DFT results

When a two-dimensional crystal of Sc2Se3 (R-3m, #166) (2 layers) is calculated with sX-LDA, the calculated band-gap energy is 2.03 eV. In the lab, bulk Sc2Se3 (Fddd) shows a band gap of 2.13 eV.
When the (11-20) surface plane of CoPt3 (R-3m, #166) (4.1 Å film) is calculated with optB88-vdW, the near-Fermi-level density of states (DOS, window half-width ≈ 0.2 eV) is 1.605 states/eV per atom, the spin polarization near the Fermi level is -56.85 % and the maximum site-projected spin moment is 2.150 μB.